[r²SCAN+rVV10] antipolar orthorhombic (Pbca) Hf0.5Zr0.5O2 with Si on 6.25% of the cation sites and uncompensated vacancies on 1.56% of the O sites, stress-free, one quasi-random Hf15Zr15Si2O63 cell: CN_eff(Si) = 4.6, average bond length of Si = 1.760 Å, CN_eff(Hf) = 6.8, average bond length of Hf = 2.131 Å, CN_eff(Zr) = 6.5, average bond length of Zr = 2.139 Å